Task: estimate the r2SCAN+rVV10 result for rhombohedral La3ScSe8Y3 (space group R-3m).
Answer: ε″ (interband, 0.5 eV) 16, ε″ (interband, 0.75 eV) 10, ε″ (interband, 1 eV) 3.9, ε″ (interband, 1.25 eV) 1.8, ε″ (interband, 1.5 eV) 1.2 and ε″ (interband, 2 eV) 2.3

Task: estimate the r2SCAN result for orthorhombic Al3CoV12 (space group Pmmm).
Answer: smallest vanadium–vanadium separation d_min 2.18 Å, distance between the nearest vanadium and cobalt atoms 2.57 Å and distance between the nearest vanadium and aluminum atoms 2.62 Å

Task: estimate the r2SCAN shifted to the HSE06 gap result for Cs2AgF4 (space group Cmce).
Answer: RI at 589 nm (along a) 1.67, b-axis refractive index at 589 nm 1.97 and refractive index at 589 nm for light polarized along c 1.97

Q: What does r2SCAN give for hexagonal C2SnTa3 (space group P6_3/mmc)?
A: The electronic density of states at the Fermi level N(EF) is 0.36 per eV per atom.

Task: estimate the r2SCAN result for monoclinic Al2Ti2V3 (space group C2/m).
Answer: largest sphere-integrated spin magnetic moment 1.77 μB

Q: What does r2SCAN give for monoclinic Cu2Mg7Ni2 (space group C2/m)?
A: The absorption cross section per unit volume of a small sphere in water from 400 to 700 nm is 15 μm²/μm³ and the absorption cross section per unit volume of a small sphere in water from 700 to 1350 nm is 3.8 μm²/μm³.

Task: estimate the r2SCAN result for orthorhombic BGeLaRh3 (space group Cmcm).
Answer: mean Bader charge on lanthanum atoms 1.60 e, mean Bader charge on rhodium atoms -0.61 e, mean Bader charge on germanium atoms 0.09 e and mean Bader charge on boron atoms 0.13 e

Task: estimate the HSE06 result for monoclinic CsDyMo2O8 (space group P2/c) (remark: 4f levels left out).
Answer: computed minimum direct band gap 5.01 eV

Q: What does r2SCAN give for tetragonal Rh2TaV (space group P4/mmm)?
A: The V-site μ_spin magnitude (incl. SOC) is 1.04 μB.

Task: estimate the r2SCAN result for orthorhombic Co5Ti (space group Cmmm).
Answer: absorption cross section per unit volume of a small sphere in water from 400 to 700 nm 9.0 μm²/μm³ and absorption cross section per unit volume of a small sphere in water from 700 to 1350 nm 3.7 μm²/μm³

Task: estimate the r2SCAN result for triclinic AuF6Pt (space group P-1).
Answer: Au-site μ_spin magnitude (incl. SOC) 0.53 μB

Q: What does r2SCAN + spin-orbit coupling give for BaSiTeO6 (space group P-31c)?
A: The band gap Eg including spin-orbit coupling (r2SCAN) is 4.22 eV.

Q: What does HSE06 give for monoclinic Ag3P4S12Tl5 (space group C2/c)?
A: The computed minimum direct band gap is 2.60 eV, the computed band gap with SOC is 2.44 eV and the computed minimum vertical band gap in the presence of SOC is 2.49 eV.

Q: What does r2SCAN+rVV10 give for C15H20O3 (space group P21)?
A: The distance between the nearest carbon and hydrogen atoms is 1.09 Å, the distance between the nearest carbon and oxygen atoms is 1.21 Å and the smallest carbon–carbon separation d_min is 1.34 Å.

Task: estimate the r2SCAN result for La2IrPt3Sb4 (space group P-4m2).
Answer: ε″ (interband, 3 eV) 11 and ε″ (interband, 5 eV) 8.7

Task: estimate the r2SCAN result for cubic B3H12U (space group Fm-3c).
Answer: Vzz(B) -0.25 ×10²¹ V/m², EFG asymmetry parameter η at the B site 0.00, magnitude of e²qQ/h at the B site 0.243 MHz, highest zero-field quadrupole resonance frequency of the B nuclei 0.122 MHz, Vzz(H) 1.68 ×10²¹ V/m² and EFG asymmetry parameter η at the H site 0.22